Computed values

formula, symmetry, case, theory, calculated band gap [eV], experimental value
Zn2Mg3O5, #139, -, r²SCANh, 3.77, -
fluorite-type barium fluoride, -, -, MS2, 7.07, band gap 10.59 eV
Si2O3H2, #148, -1.2% uniaxial strain along [0001], HSE06@PBE, 8.09, -
Sn2TaBa3O9, #123, -, PBE, 0.00, -
Nb3VC4, Pm-3m, -, WC, 0.00, -
beta-tin nitride, -, -, PBE0@PBE, 2.01, "Sn3N4 (γ, spinel, Fd-3m): band gap 1.55 eV"
Bi2SeTe2, -, "ultrathin sheet, +2% uniaxial strain in its plane, at right angles to a shortest lattice vector", HSE06@PBE, 1.40, -
PtMnTe2, #44, +3.6% biaxial strain in the (001) plane, PBE, 0.00, -